Simulation summary

[PBEsol] altaite (PbTe), Pt_Pb center, 1 of 16 replaced (remark: doubtful): total spin magnetic moment of the cell = 0.497 μ_B, maximum local spin moment = 0.102 μ_B
[PBEsol] monoclinic Lu2GeSiO7 [#8], V_Lu (q = 0) center, supercell of 33 atoms: total spin magnetic moment of the cell = 1 μ_B, maximum local spin moment = 0.420 μ_B